{"compound": "six-coordinated surface site of GaF3(01-12)", "system": "reaction Ga* + 3 F* + HCl(g) → Ga vacancy + GaF2Cl(g) + HF(g) at a top Ga atom (originally bonded to 6 F), 2.01 nm² slab cell", "method": "RPBE//r²SCAN+rVV10", "remark": "r2SCAN+rVV10 missed its lab check on which materials etch", "overall ΔE per removed atom [eV]": 1.66}
{"compound": "crystalline YF3", "space_group": "Pnma", "system": "etch reaction YF3(s) + TMEDA(g) → YF3(TMEDA)(g) (TMEDA = tetramethylethylenediamine)", "method": "ωB97M-V//r²SCAN+rVV10", "remark": "only r2SCAN+rVV10 has a lab check's verdict", "overall ΔE per removed atom [eV]": 2.50}
{"compound": "chlorinated monoclinic HfO2(-111), with 9.2 Cl per nm²", "system": "reaction Hf* + 4 Cl* + 4 H2(g) → Hf vacancy + HfH4(g) + 4 HCl(g) at a top Hf atom (originally bonded to 4 O and 3 Cl), 1.31 nm² cell", "method": "HSE06-D3(BJ)//r²SCAN+rVV10", "remark": "r2SCAN+rVV10 missed its lab check on which materials etch; includes the strain of a crowded layer; may include a rearrangement of the surface", "overall ΔE per removed atom [eV]": 10.19}
{"compound": "(10-14) NiCl2 surface", "system": "reaction Ni* + 2 Cl* + HNMe2(g) → Ni vacancy + NiCl(NMe2)(g) + HCl(g) at a top Ni atom (originally bonded to 5 Cl), 1.44 nm² slab cell", "method": "ωB97M-V//r²SCAN+rVV10", "remark": "r2SCAN+rVV10 missed its lab check on which materials etch", "overall ΔE per removed atom [eV]": 4.31}
{"compound": "m-HfO2(-111), clean surface", "system": "reaction Hf* + 4 Htfac(g) → Hf vacancy holding 4 H + Hf(tfac)4(g) (tfac = trifluoroacetylacetonate) at a top Hf atom (originally bonded to 6 O), 1.31 nm² slab cell", "method": "rev-vdW-DF2//r²SCAN+rVV10", "remark": "r2SCAN+rVV10 missed its lab check on which materials etch", "overall ΔE per removed atom [eV]": -2.36}
{"compound": "(0001) LaF3 surface", "system": "reaction La* + 3 F* + Ga(NMe2)3(g) → La vacancy + LaF2(NMe2)(g) + GaF(NMe2)2(g) at a top La atom (originally bonded to 9 F), 1.33 nm² slab cell", "method": "RPBE//r²SCAN+rVV10", "remark": "r2SCAN+rVV10 missed its lab check on which materials etch", "overall ΔE per removed atom [eV]": 3.66}
{"compound": "(111) crystal plane of beta-phase PbF2, as a surface", "system": "reaction Pb* + 2 F* + 2 Hhfac(g) → Pb vacancy + Pb(hfac)2(g) + 2 HF(g) at a top Pb atom (originally bonded to 7 F), 1.35 nm² slab cell", "method": "rev-vdW-DF2//r²SCAN+rVV10", "remark": "r2SCAN+rVV10 missed its lab check on which materials etch; the vacancy's form may be peculiar to r2SCAN+rVV10", "overall ΔE per removed atom [eV]": 2.68}
{"compound": "(100) HfF4 surface", "system": "reaction Hf* + 4 F* + CH4(g) → Hf vacancy + HfF3(CH3)(g) + HF(g) at a top Hf atom (originally bonded to 6 F), 1.52 nm² slab cell", "method": "RPBE//r²SCAN+rVV10", "remark": "r2SCAN+rVV10 missed its lab check on which materials etch", "overall ΔE per removed atom [eV]": 3.00}